First-principles data

[MACE-MPA-0+D3(BJ) (machine-learned potential)] 2H-Ge, -0.8% (10-10) biaxial strain: strain energy = 1.596 meV/atom, average in-plane stress (tensile positive) = -1.405 GPa
[PBE] maslovite (BiPtTe), +1% biaxial (001) strain at constant perpendicular cell length: density of states N(E) averaged over approximately EF ± 0.4 eV = 0.467 states/eV per atom, strain energy = 3.063 meV/atom, average in-plane stress (tensile positive) = 1.876 GPa